DFT results

a free-standing (210) film of 16 cation layers cut from rock salt (Fm-3m) MgO (2×1 cell, with 2 H2O taken up on each face per 39 Å² cell) was studied in r2SCAN+rVV10 (remark: not checked against measurements), where its σ_surf along the 8.37 Å cell vector (tension-positive convention) equals 0.54 N/m, its surface stress in the in-plane direction orthogonal to the 8.37 Å edge of the surface cell (positive values tensile) equals -0.45 N/m and its magnitude of the surface shear stress along the 8.37 Å cell edge equals 0.33 N/m.